r2SCAN with half a core hole predicts that the O atom (of those within 4 Å) whose 1s level changes most at an O vacancy (charge +2) in amorphous indium gallium zinc oxide with an atomic ratio of In:Ga:Zn = 2:3:1 (remark: such values missed their lab check; a learned potential made the glass; some sites include a lasting rearrangement of the glass) has a first-moment (centroid) shift ΔE of the O K-edge absorption versus the same atom in the defect-free host, mean for the 7 sites coordinated to 1 In and 2 Ga of -0.05 eV and a ΔE_centroid(O K-edge), defect minus pristine at the same atom, mean of 4 sites bonded to 1 In, 2 Ga and 1 Zn of -0.28 eV.

r2SCAN with half a core hole gives the O atom (of those within 4 Å) whose 1s level changes most at an O vacancy (charge 0) in amorphous In-Ga-Zn oxide (In:Ga:Zn = 5:1:3) (remark: such values missed their lab check; a learned potential made the glass; some sites may ionize in a larger cell; some sites aren't minima in HSE06) an average shift in the center of gravity of the O K-edge absorption spectrum relative to the same atom without the defect (21 sites) of -0.10 eV, an O K-edge absorption centroid shift relative to the same atom without the defect, minimum over 21 sites of -0.54 eV, a defect-induced shift of the O K-edge XAS centroid for the same atom (highest of 21 sites) of 0.27 eV, a site-to-site variation in the centroid shift of the oxygen K-edge absorption spectrum (1σ, 21 sites) of 0.21 eV, a first-moment (centroid) shift ΔE of the O K-edge absorption versus the same atom in the defect-free host, mean for the 6 sites coordinated to 2 In and 1 Ga of -0.05 eV and a first-moment (centroid) shift ΔE of the O K-edge absorption versus the same atom in the defect-free host, mean for the 5 sites coordinated to 3 In and 1 Zn of -0.18 eV.

r2SCAN with a full core hole gives the O atom (of those within 4 Å) whose 1s level changes most at an O vacancy (charge 0) in indium gallium oxide (amorphous, 1 In per 2 Ga) (remark: such values missed their lab check; a learned potential made the glass; some sites may ionize in a larger cell; some sites include a lasting rearrangement of the glass) a first-moment (centroid) shift ΔE of the O K-edge absorption versus the same atom in the defect-free host, mean for the 3 sites coordinated to 2 In and 2 Ga of -0.25 eV and a first-moment (centroid) shift ΔE of the O K-edge absorption versus the same atom in the defect-free host, mean for the 14 sites coordinated to 1 In and 2 Ga of -0.06 eV.